Simulation summary

compound; system; theory; remark; result
subsurface interstitial F under the Ir(111) surface; 1.7 F atoms/nm², most stable site 2.15 to 4.3 Å deep; rev-vdW-DF2; this method missed its lab check on pure metals; "absorption energy (F taken from gaseous HF minus ½ H2, negative if exothermic) 6.62 eV; energy relative to F on the surface 6.41 eV"
atomic nitrogen occupying a subsurface interstice of nickel/silicon-terminated NiSi(111); axes b < a < c, 1.3 N atoms/nm², most stable site 2.15 to 4.3 Å deep; rev-vdW-DF2; this method missed its lab check on pure metals; "absorption energy (N taken from gaseous NH3 minus 3/2 H2, negative if exothermic) 1.97 eV; energy relative to N on the surface 1.84 eV"
O absorbed interstitially just under the (100) surface of Pd; 1.6 O atoms/nm², most stable site 2.15 to 4.3 Å deep; rev-vdW-DF2; this method missed its lab check on pure metals; "absorption energy (O taken from gaseous H2O minus H2, negative if exothermic) 2.82 eV; energy relative to O on the surface 1.88 eV"
subsurface interstitial Cl under the Si-terminated C54-TiSi2(111) surface; axes a < b < c, 1.5 Cl atoms/nm², most stable site 2.15 to 4.3 Å deep; BEEF-vdW on rescaled rev-vdW-DF2 geometries; "the same calculation in rev-vdW-DF2 missed its lab check on pure metals; the clean surface is partly reconstructed; metastable, as a structure with a displaced host atom lies over 1 eV lower"; "absorption energy (Cl taken from gaseous HCl minus ½ H2, negative if exothermic) 4.35 eV; energy relative to Cl on the surface 5.24 eV"